Calculations on V(C)⁰ (site 1 of 2) in hexagonal SnC (tin carbide) (No. 186) (supercell size: 32 atoms, chemical potential limit: Sn-rich) with DFT-PBE yield an energy of formation of 1.99 eV. With DFT-PBE, we obtain for Sb(As)⁰ in monoclinic Al2Ga3As2Sb3 (No. 8) (30-atom supercell, referenced to the pure elements) (remark: doubtful: it includes the strain energy of another functional's geometry) an energy of formation of 0.64 eV. With DFT-r2SCAN, we obtain for Se(Te)⁰ in trigonal Cd3Mg3S3Te2Se (No. 157) (36-atom supercell, referenced to the pure elements) (remark: doubtful: it includes the strain energy of another functional's geometry) an energy of formation of -0.71 eV. With PET-OMAD-S (machine-learned potential), we obtain for a neutral Nb-on-Si antisite (next to 1 Mo, 3 Nb, 9 Si and 1 Ta) in TaNbMoSi6 (P2) (36-atom cell, from the pure elements) an energy of formation of 1.83 eV. With SevenNet-0+D3(BJ) (machine-learned potential), we obtain for V(Ga)⁰ in rhombohedral AlGaAsSb (No. 160) (28-atom supercell, referenced to the pure elements) an energy of formation of 0.93 eV. With DFT-PBE, we obtain for Li(i)⁰ in rhombohedral Nb2LiNaO6 (No. 146) (40-atom supercell, referenced to the pure elements) (remark: doubtful: it includes the strain energy of another functional's geometry) an energy of formation of -0.53 eV. With DFT-PBEsol, we obtain for a neutral Li vacancy (3-fold site) in Li2HfMoO6 (R3) (40-atom cell, from the pure elements) an energy of formation of 4.98 eV. Calculations on V(W)⁰ in hexagonal MoWTa2N4 (No. 187) (32-atom supercell, referenced to the pure elements) with DFT-PBE yield an energy of formation of 1.35 eV.